DFT results

| Crystal | Space group | Method | Result |
|---|---|---|---|
| Zr₃Cu₄Zn₄ | Immm | DFT-r2SCAN | mean Bader effective charge QB of Zr 1.34 e; mean Bader effective charge QB of Cu -0.69 e; mean Bader effective charge QB of Zn -0.32 e |
| Na₂Y₂PaS₆ | C2/m | r2SCAN+rVV10 | mean Bader effective charge QB of Na 0.87 e; mean Bader effective charge QB of Y 2.02 e; mean Bader effective charge QB of Pa 2.23 e; mean Bader effective charge QB of S -1.34 e |
| Rb3La2YSe6 | C2/m | r2SCAN+rVV10 | mean Bader effective charge QB of Rb 0.79 e; mean Bader effective charge QB of La 1.86 e; mean Bader effective charge QB of Y 1.98 e; mean Bader effective charge QB of Se -1.34 e |
| SbAs₂P | R3m | r2SCAN+rVV10 | mean Bader effective charge QB of Sb 0.59 e; mean Bader effective charge QB of As -0.02 e; mean Bader effective charge QB of P -0.55 e |